{"compound": "amorphous Fe46Co35Hf10Zr9", "method": "r²SCAN", "remark": "a learned potential made the glass; some cells are partly ordered; this method failed its lab check", "κ_ph at room temperature [W/(m K)]": 0.67}
{"compound": "a-Al₀.₅₅Si₀.₄₅O₁.₀₇N₀.₄₃₇", "method": "r²SCAN+rVV10", "remark": "a learned potential made the glass", "average BEC of Al [e]": 2.74, "average BEC of N [e]": -2.16, "average BEC of O [e]": -1.86, "average BEC of Si [e]": 3.15}
{"compound": "a-Zr₃₃.₃₃O₆₆.₆₇", "system": "platinum substitutional on zirconium, mean over sites", "method": "HSE", "remark": "this method failed its lab check; a learned potential made the glass", "(-2/-3) triple acceptor level above the valence band [eV]": 4.44, "(-2/-3) triple acceptor level below the conduction band [eV]": 0.77, "(-3/-4) transition level above the valence band [eV]": 3.85, "(-3/-4) transition level below the conduction band [eV]": 1.36, "(0/-2) transition level above the valence band [eV]": 2.58, "(0/-2) transition level below the conduction band [eV]": 2.63}
{"compound": "amorphous Sb41Te31Se28", "method": "r²SCAN with HSE06's shift", "remark": "a learned potential made the glass; this method failed a lab check: Tauc gap, between like materials", "theoretical optical gap E_opt from Tauc extrapolation [eV]": 0.873}
{"compound": "a-Ga₄₀O₆₀", "system": "interstitial hydrogen atom, mean over sites, Fermi level at the valence band's top, against H2 molecules", "method": "r²SCAN", "remark": "the same calculation in HSE06 failed its lab check; a learned potential made the glass", "formation energy in charge state +1 [eV]": -2.46, "formation energy in charge state -1 [eV]": 3.40}
{"compound": "a-Ni₄₈B₂₉P₂₃", "method": "r²SCAN", "remark": "a learned potential made the glass", "harmonic c_V at 500 K [J g⁻¹ K⁻¹]": 0.594, "harmonic c_V at 600 K [J g⁻¹ K⁻¹]": 0.609}
{"compound": "amorphous 75.8SiO₂-24.2Al₂O₃ (mol%)", "method": "r²SCAN with HSE06's shift", "remark": "a learned potential made the glass", "theoretical optical gap E_opt from Tauc extrapolation [eV]": 6.426, "index of refraction (n) for 633 nm light": 1.515}
{"compound": "a-B₃₂C₁₅N₂₅H₂₈ (density 1.753 g/cm³)", "method": "r²SCAN+rVV10", "remark": "a learned potential made the glass", "tensile modulus [GPa]": 105.713, "average coordination number": 3.218, "mean bond distance [Å]": 1.487, "per-atom formation energy [eV per atom]": -0.534, "pressure (p) [GPa]": 1.117}
{"compound": "a-Zr₆₆Pd₂₁N₁₃", "method": "r²SCAN", "remark": "a learned potential made the glass", "volumetric mass density [g cm⁻³]": 7.36}
{"compound": "amorphous 81SiO₂-10.7Al₂O₃-8.3P₂O₅ (mol%)", "method": "r²SCAN+rVV10", "remark": "a learned potential made the glass", "average BEC of Al [e]": 2.73, "average BEC of O [e]": -1.59, "average BEC of P [e]": 3.46, "average BEC of Si [e]": 3.18}
{"compound": "amorphous Al60La24Ca16 oxide", "method": "r²SCAN+rVV10", "remark": "a learned potential made the glass", "volumetric mass density [g cm⁻³]": 3.96}
{"compound": "amorphous Ge45Se55", "method": "r²SCAN+rVV10", "remark": "a learned potential made the glass; this method failed its lab check; its conductivities tend to be low", "Allen-Feldman thermal conductivity at 100 K [W/(m K)]": 0.174, "Allen-Feldman thermal conductivity at 150 K [W/(m K)]": 0.186, "Allen-Feldman thermal conductivity at 200 K [W/(m K)]": 0.192, "Allen-Feldman thermal conductivity at 250 K [W/(m K)]": 0.195, "Allen-Feldman thermal conductivity at 400 K [W/(m K)]": 0.198, "Allen-Feldman thermal conductivity at 500 K [W/(m K)]": 0.198}